DFT results

## (100) orthorhombic Al2GaPSb2 surface [Imm2, No. 44], 8.4 Å thick film
r²SCAN results
valence band maximum below the vacuum level: 5.30 eV